S_1 on Rh(111)
functional: transition-state theory on RPBE with PBEsol's prefactor
remark: the same calculation in r2SCAN+rVV10 missed its lab check on barriers
hopping rate per path in the easiest direction at 25 °C: 65000 s⁻¹
hopping rate per path in the easiest direction at 100 °C: 2.6e+06 s⁻¹
hopping rate per path in the easiest direction at 250 °C: 1.7e+08 s⁻¹
hopping rate per path in the easiest direction at 400 °C: 1.8e+09 s⁻¹